We ran G0W0@ωB97X-D3(BJ)//ωB97X-D3(BJ) on gaseous Hf(MeCp)(NMe2)3 (name: tris(dimethylamido)(methylcyclopentadienyl)hafnium) (remark: not checked against measurements) and found that its binding energy of occupied level 25 (counted from the highest, with levels of like energy grouped) is 39.1 eV.